DFT results

## InGaZnO$_{4}$ (amorphous), O atom (bonded to 2 In, 1 Ga and 1 Zn; 3.61 Å from the defect) at interstitial H (charge -1; as a hydroxyl; nearest metals Zn at 2.3 Å, Ga at 2.3 Å, In at 2.6 Å, Ga at 2.7 Å and Ga at 3.2 Å)
r²SCAN results
remark: not checked against measurements; a learned potential made the glass; it may ionize in a larger cell; metals trap two of the electrons, and in HSE06 such forms are almost never as stable as charge +1; includes a lasting rearrangement of the glass; without the cell's charged background, about 0.2 eV higher per unit of positive charge; with the core hole its sign may differ
initial-state ΔBE(O 1s) vs. the O mean in the defect-free film: 0.34 eV
initial-state O 1s core-level shift (CLS) from the same atom's binding energy in the pristine structure: 0.11 eV